First-principles data

Q: What does r2SCAN meta-GGA give for Ge4 Mg1 Ni3 Y2 [P-4m2, #115]?
A: The plasma energy ħω_p is 4.48 eV, the Fermi velocity v_F (rms) is 6.00 ×10⁵ m/s, the resistivity–mean free path product (ρλ) is 15.1 ×10⁻¹⁶ Ω m², the smallest intraband plasma frequency is 2.95 eV, the Drude plasma energy (maximum over directions) is 5.07 eV and the product of bulk resistivity and mean free path (ρ_0λ) along the optimal axis is 11.8 ×10⁻¹⁶ Ω m².

Task: estimate the r2SCAN meta-GGA result for Cu1 Pd1 Sc1 Y1 [F-43m, #216].
Answer: plasma energy ħω_p 5.54 eV, Fermi velocity v_F (rms) 5.67 ×10⁵ m/s and resistivity–mean free path product (ρλ) 9.50 ×10⁻¹⁶ Ω m²

Task: estimate the r2SCAN meta-GGA result for Cu4Si [Imma].
Answer: plasma energy ħω_p 6.61 eV, Fermi velocity v_F (rms) 8.50 ×10⁵ m/s, resistivity–mean free path product (ρλ) 10.2 ×10⁻¹⁶ Ω m², smallest intraband plasma frequency 6.08 eV, Drude plasma energy (maximum over directions) 7.06 eV and product of bulk resistivity and mean free path (ρ_0λ) along the optimal axis 8.96 ×10⁻¹⁶ Ω m²

Q: What does r2SCAN meta-GGA give for C3 In3 Ta4 Ti2 [C2/c, #15]?
A: The plasma energy ħω_p is 3.40 eV, the Fermi velocity v_F (rms) is 4.76 ×10⁵ m/s, the resistivity–mean free path product (ρλ) is 22.3 ×10⁻¹⁶ Ω m², the smallest intraband plasma frequency is 2.61 eV, the Drude plasma energy (maximum over directions) is 3.75 eV and the product of bulk resistivity and mean free path (ρ_0λ) along the optimal axis is 19.1 ×10⁻¹⁶ Ω m².

Q: What does r2SCAN meta-GGA give for Ag1 Sn1 Ti2 [P4/mmm, #123]?
A: The plasma energy ħω_p is 3.02 eV, the Fermi velocity v_F (rms) is 4.70 ×10⁵ m/s, the resistivity–mean free path product (ρλ) is 26.9 ×10⁻¹⁶ Ω m², the smallest intraband plasma frequency is 1.29 eV, the Drude plasma energy (maximum over directions) is 3.58 eV and the product of bulk resistivity and mean free path (ρ_0λ) along the optimal axis is 20.0 ×10⁻¹⁶ Ω m².

Q: What does r2SCAN meta-GGA give for Au1 Ir5 Zn6 [Immm, #71]?
A: The plasma energy ħω_p is 5.50 eV, the Fermi velocity v_F (rms) is 6.93 ×10⁵ m/s, the resistivity–mean free path product (ρλ) is 12.1 ×10⁻¹⁶ Ω m², the smallest intraband plasma frequency is 5.02 eV, the Drude plasma energy (maximum over directions) is 5.93 eV and the product of bulk resistivity and mean free path (ρ_0λ) along the optimal axis is 11.0 ×10⁻¹⁶ Ω m².

Q: What does r2SCAN meta-GGA give for La3 P5 Ti1 [P63/mcm, #193]?
A: The plasma energy ħω_p is 3.31 eV, the Fermi velocity v_F (rms) is 6.13 ×10⁵ m/s, the resistivity–mean free path product (ρλ) is 32.2 ×10⁻¹⁶ Ω m², the smallest intraband plasma frequency is 1.79 eV, the Drude plasma energy (maximum over directions) is 5.15 eV and the product of bulk resistivity and mean free path (ρ_0λ) along the optimal axis is 16.1 ×10⁻¹⁶ Ω m².

Q: What does r2SCAN meta-GGA give for Co2 Zn1 [I4/mmm, #139]?
A: The plasma energy ħω_p is 6.80 eV, the Fermi velocity v_F (rms) is 6.25 ×10⁵ m/s, the resistivity–mean free path product (ρλ) is 7.78 ×10⁻¹⁶ Ω m², the smallest intraband plasma frequency is 6.24 eV, the Drude plasma energy (maximum over directions) is 7.06 eV and the product of bulk resistivity and mean free path (ρ_0λ) along the optimal axis is 6.49 ×10⁻¹⁶ Ω m².

Task: estimate the r2SCAN meta-GGA result for Ba2Ag5GaAl4 [Amm2].
Answer: plasma energy ħω_p 2.76 eV, Fermi velocity v_F (rms) 4.33 ×10⁵ m/s, resistivity–mean free path product (ρλ) 29.9 ×10⁻¹⁶ Ω m², smallest intraband plasma frequency 2.73 eV, Drude plasma energy (maximum over directions) 2.81 eV and product of bulk resistivity and mean free path (ρ_0λ) along the optimal axis 28.9 ×10⁻¹⁶ Ω m²

Q: What does r2SCAN meta-GGA give for Ag4 In1 Y1 [F-43m, #216]?
A: The plasma energy ħω_p is 1.12 eV, the Fermi velocity v_F (rms) is 3.83 ×10⁵ m/s and the resistivity–mean free path product (ρλ) is 185 ×10⁻¹⁶ Ω m².

Task: estimate the r2SCAN meta-GGA result for Cu3Au-type VPt3.
Answer: plasma energy ħω_p 4.63 eV, Fermi velocity v_F (rms) 3.62 ×10⁵ m/s, resistivity–mean free path product (ρλ) 9.40 ×10⁻¹⁶ Ω m² and transport spin polarisation 47 %

Q: What does r2SCAN meta-GGA give for L1₁-ordered PtCu?
A: The plasma energy ħω_p is 7.23 eV, the Fermi velocity v_F (rms) is 8.59 ×10⁵ m/s, the resistivity–mean free path product (ρλ) is 8.25 ×10⁻¹⁶ Ω m², the smallest intraband plasma frequency is 5.06 eV, the Drude plasma energy (maximum over directions) is 8.10 eV and the product of bulk resistivity and mean free path (ρ_0λ) along the optimal axis is 6.69 ×10⁻¹⁶ Ω m².